Computed values

Q: What does rev-vdW-DF2 on r²SCAN+rVV10 geometries give for the reaction Si-O + H2O → Si-OH + H-O of one molecule with one Si-O bond in vitreous SiO$_2$ (single typical site: bond length 1.63 Å, Si under attack with 4 O neighbors, departing O with 2 Si neighbors and a bond angle of 126°) (remark: barely checked against measurements; a learned potential made the glass; probably about 0.2 eV too low, to judge by coupled cluster on molecules)?
A: The barrier height ΔE‡ relative to the infinitely separated molecule and glass is 1.31 eV and the E$_a$ (from the molecule's lowest state next to the bond) is 1.70 eV.

Q: What does optB88-vdW//r²SCAN+rVV10 give for the reaction N-H* + HfCl4 → N-HfCl3* + HCl at a full inhibitor layer of benzenethiol (bound by PhSH + NH2* → C6H5S* + NH3; 3.4 per nm²), less one molecule per cell, on amorphous Si$_3$N$_4$ with surface densities of 4.3 NH$_2$ and 4.3 NH per nm² (1.16 nm² periodic slab model) (remark: not checked against measurements; its edge-sharing tetrahedra may be unusually reactive; one patch of a glass that a learned potential made; the slab has a lower form)?
A: The E$_{TS}$ − E(separated reactants) is 0.11 eV, the activation energy from the adsorbed state is 1.49 eV, the ΔE$_{TS}$, inhibited minus uninhibited surface, each at its best site is 1.33 eV, the reaction energy from the separated reactants to the adsorbed products is -0.42 eV and the overall energy change of reaction from isolated reactants to isolated products is 0.06 eV.

Task: estimate the rev-vdW-DF2//r²SCAN+rVV10 result for the reaction [C2H3O2]* + Mo(CO)6 → [C2H3O2]Mo(CO)5* + CO at a full inhibitor layer of acetic acid (bound by AcOH + OH* → C2H3O2* + H2O; 5.4 per nm²), less one molecule per cell, on amorphous Al$_2$O$_3$ surface bearing 7.2 OH groups per nm² (1.11 nm² periodic slab model) (remark: not checked against measurements; one patch of a glass that a learned potential made; the reference layer relaxed to a lower form; the slab has a lower form).
Answer: E$_{TS}$ − E(separated reactants) 0.70 eV, activation energy from the adsorbed state 1.26 eV, reaction energy from the separated reactants to the adsorbed products 0.28 eV and overall energy change of reaction from isolated reactants to isolated products 0.21 eV

Q: What does optB88-vdW//r²SCAN+rVV10 give for the reaction Hf(NMe2)4 → Hf(NMe2)3* + NMe2* (Hf(NMe2)4 = tetrakis(dimethylamido)hafnium) at a full inhibitor layer of chlorotrimethylsilane (bound by SiMe3Cl → SiC3H8Cl* + ½ H2; 1.9 per nm²) on clean (0001) facet of Ru (1.57 nm² periodic slab model) (remark: not checked against measurements; an unconfirmed saddle; other bonds change too; the inhibitors move aside, over an unknown barrier)?
A: The E$_{TS}$ − E(separated reactants) is -1.15 eV and the ΔE$_{TS}$, inhibited minus uninhibited surface, each at its best site is 1.41 eV.

Q: What does rev-vdW-DF2//r²SCAN+rVV10 give for the reaction HfCp(NMe2)3 → Hf(C5H5)(NMe2)2* + NMe2* (HfCp(NMe2)3 = (cyclopentadienyl)tris(dimethylamido)hafnium) at a full inhibitor layer of trimethylamine (bound by NMe3 → C3H8N* + ½ H2; 3.4 per nm²) on clean (110) facet of W (1.48 nm² periodic slab model) (remark: not checked against measurements; from a constrained structure, not a true saddle)?
A: The E$_{TS}$ − E(separated reactants) is 3.41 eV, the activation energy from the adsorbed state is 4.03 eV and the ΔE$_{TS}$, inhibited minus uninhibited surface, each at its best site is 5.79 eV.

Task: estimate the rev-vdW-DF2//r²SCAN+rVV10 result for the reaction Ru(EtCp)(dmpd) → Ru(dmpd)* + EtCp* (Ru(EtCp)(dmpd) = (2,4-dimethylpentadienyl)(ethylcyclopentadienyl)ruthenium) at a full inhibitor layer of acetylacetone (enol) (bound by Hacac → C5H7O2* + ½ H2; 3.4 per nm²) on bare TiN(100) (1.78 nm² cell) (remark: not checked against measurements; a surface atom is drawn up, over an unknown barrier; from a constrained structure, not a true saddle; its electronic state is in doubt).
Answer: E$_{TS}$ − E(separated reactants) 5.28 eV, activation energy from the adsorbed state 5.79 eV and ΔE$_{TS}$, inhibited minus uninhibited surface, each at its best site 4.66 eV

Q: What does r²SCAN+rVV10 give for the reaction Hf(NMe2)4 → HfC8H24N4(H)* (in which the surface's O-H bond parts, with what it took from the surface in brackets; Hf(NMe2)4 = tetrakis(dimethylamido)hafnium) at a full inhibitor layer of trichloro(propyl)silane (bound by Si(nPr)Cl3 + H* → SiC3H7Cl2* + HCl; 2.5 per nm²) on amorphous HfO$_2$ surface bearing 6.7 OH groups per nm² (1.19 nm² periodic slab model) (remark: not checked against measurements; one patch of a glass that a learned potential made)?
A: The E$_{TS}$ − E(separated reactants) is -0.34 eV, the activation energy from the adsorbed state is 0.56 eV, the ΔE$_{TS}$, inhibited minus uninhibited surface, each at its best site is 2.11 eV and the reaction energy from the separated reactants to the adsorbed products is -0.59 eV.